Calculated properties

When Na$_{3}$H$_{2}$F in P$\bar{3}$m1, No. 164 is calculated with DFT (PBEsol), the hole eff. mass (directional harmonic avg.) is 2.112 m_0, the Hill-averaged shear modulus G$_{H}$ is 23.20 GPa, the Young's modulus E in the Hill approximation is 55.54 GPa, the elastic modulus C$_{11}$ is 62.25 GPa and the elastic modulus C$_{12}$ is 14.54 GPa.

When CaTl$_{2}$SnSe$_{4}$ (calcium thallium tin selenide) in I$\bar{4}$2m, No. 121 is calculated with DFT (PBEsol), the hole eff. mass (directional harmonic avg.) is 0.335 m_0, the elastic modulus C$_{11}$ is 44.54 GPa, the elastic modulus C$_{12}$ is 12.19 GPa, the elastic modulus C$_{13}$ is 19.01 GPa and the elastic modulus C$_{33}$ is 69.10 GPa.

We ran EV93 on CsLiTe (cesium lithium telluride) in Pnma, No. 62 (remark: doubtful) and found that its hole eff. mass (directional harmonic avg.) is 3.251 m_0.

We ran EV93 on CuIn5S4Se4 in P-42m (remark: doubtful) and found that its hole eff. mass (directional harmonic avg.) is 1.732 m_0.

When HgPbBaO$_{2}$Br$_{2}$ in Cm, No. 8 is calculated with DFT (r2SCAN) (remark: doubtful), the hole eff. mass (directional harmonic avg.) is 2.378 m_0.

When NaK$_{2}$SbS$_{2}$Se$_{2}$ in Fmm2, No. 42 is calculated with WC, the hole eff. mass (directional harmonic avg.) is 1.136 m_0.

We ran DFT (PBEsol) on YInS2 in P63/mmc and found that its hole eff. mass (directional harmonic avg.) is 0.281 m_0, its Hill-averaged shear modulus G$_{H}$ is 26.54 GPa, its Young's modulus E in the Hill approximation is 67.19 GPa, its elastic modulus C$_{11}$ is 80.51 GPa and its elastic modulus C$_{12}$ is 27.43 GPa.

We ran r2SCAN+rVV10 on HfZrPtS6 in P3m1 and found that its hole eff. mass (directional harmonic avg.) is 1.001 m_0.

We ran r2SCAN+D3(BJ)-ATM on ScLa$_{2}$SbTe$_{6}$ in Cm, No. 8 (remark: doubtful) and found that its hole eff. mass (directional harmonic avg.) is 1.127 m_0.

When SbScSeSTe in Cm is calculated with r2SCAN+D3(BJ), the hole eff. mass (directional harmonic avg.) is 0.463 m_0, the highest Gamma-point phonon wavenumber of the calculated cell is 286.9 cm⁻¹ and the mixing energy relative to SbScSe$_{2}$Te and SbScS$_{2}$Te in the Cm structure is 12.17 meV atom⁻¹.

When AlIn$_{2}$As$_{2}$Sb in Imm2, No. 44 is calculated with DFT (r2SCAN), the hole eff. mass (directional harmonic avg.) is 0.090 m_0.

When sodium hexafluorotitanate (Na$_{2}$TiF$_{6}$) in P$\bar{6}$2m, No. 189 is calculated with DFT (r2SCAN) (remark: doubtful), the hole eff. mass (directional harmonic avg.) is 5.473 m_0.

When Sr$_{3}$PbTe$_{4}$ (strontium lead telluride) in P4/mmm, No. 123 is calculated with TM, the hole eff. mass (directional harmonic avg.) is 0.241 m_0.

When InGaSSe in P63mc is calculated with SG4, the hole eff. mass (directional harmonic avg.) is 0.373 m_0.

We ran DFT (r2SCAN) on Al$_{2}$LiS$_{3}$I in Cm, No. 8 (remark: doubtful) and found that its hole eff. mass (directional harmonic avg.) is 0.748 m_0.

We ran SG4 on Zn$_{2}$Be$_{2}$TeS$_{3}$ in Pm, No. 6 (remark: doubtful) and found that its hole eff. mass (directional harmonic avg.) is 0.423 m_0.

When RbBrF in I4/mmm is calculated with DFT (r2SCAN), the hole eff. mass (directional harmonic avg.) is 2.158 m_0.

We ran DFT-LDA on rubidium dibromoiodide (RbIBr$_{2}$) in R$\bar{3}$m, No. 166 and found that its hole eff. mass (directional harmonic avg.) is 1.561 m_0, its elastic modulus C$_{11}$ is 12.03 GPa, its elastic modulus C$_{12}$ is 11.83 GPa, its elastic modulus C$_{13}$ is 12.06 GPa and its elastic modulus C$_{33}$ is 21.25 GPa.

We ran DFT (r2SCAN) on LaInAl$_{2}$N$_{4}$ (lanthanum indium aluminum nitride) in I$\bar{4}$, No. 82 (remark: doubtful) and found that its hole eff. mass (directional harmonic avg.) is 1.458 m_0.

When Zn$_{2}$Cd$_{4}$Se$_{3}$STe$_{2}$ in C2, No. 5 is calculated with DFT (r2SCAN), the hole eff. mass (directional harmonic avg.) is 0.247 m_0, the highest Gamma-point phonon wavenumber of the calculated cell is 261.4 cm⁻¹ and the mixing energy relative to Cd$_{2}$ZnS$_{2}$Te and Cd$_{2}$ZnSe$_{2}$Te in the Imm2 structure is 1.450 meV atom⁻¹.

When Rb5ClI4 in Immm is calculated with DFT (r2SCAN), the hole eff. mass (directional harmonic avg.) is 1.472 m_0.

We ran DFT (r2SCAN) on Al$_{3}$NbO$_{7}$ (aluminum niobium oxide) in Cmcm, No. 63 (remark: doubtful) and found that its hole eff. mass (directional harmonic avg.) is 2.119 m_0.

We ran vdW-DF-cx on MgWO4 in Cmcm and found that its hole eff. mass (directional harmonic avg.) is 1.473 m_0.

We ran optB88-vdW on HgZnS$_{2}$ (mercury zinc sulfide) in Pna2$_{1}$, No. 33 and found that its hole eff. mass (directional harmonic avg.) is 0.229 m_0.

When Lu4S4TeSe in C2/m is calculated with WC (remark: doubtful), the hole eff. mass (directional harmonic avg.) is 0.618 m_0.

When BaInSb in P3m1 is calculated with DFT (r2SCAN), the hole eff. mass (directional harmonic avg.) is 0.215 m_0.

We ran PBEsol+U on Mg2HgZnTe3S in Cm and found that its hole eff. mass (directional harmonic avg.) is 0.287 m_0 and its mixing energy relative to Mg$_{2}$HgZnS$_{4}$ and Mg$_{2}$HgZnTe$_{4}$ in the I$\bar{4}$2m structure is 16.51 meV atom⁻¹.

When barium aluminum niobate (Ba$_{2}$AlNbO$_{6}$) in Fm$\bar{3}$m, No. 225 is calculated with SOGGA (remark: doubtful), the hole eff. mass (directional harmonic avg.) is 1.185 m_0.

We ran GAM on MgZnHgO$_{3}$ (magnesium zinc mercury oxide) in P2/m, No. 10 (remark: doubtful) and found that its hole eff. mass (directional harmonic avg.) is 1.401 m_0.

We ran WC on CuCNTe in R3m, No. 160 and found that its hole eff. mass (directional harmonic avg.) is 0.351 m_0.

When Fr$_{2}$BaCl$_{4}$ (francium barium chloride) in I4/mmm, No. 139 is calculated with r2SCAN+SOC (remark: doubtful), the hole eff. mass (directional harmonic avg.) is 2.377 m_0.

We ran TASK on Sr2PtTeO6 in C2/m and found that its hole eff. mass (directional harmonic avg.) is 2.845 m_0.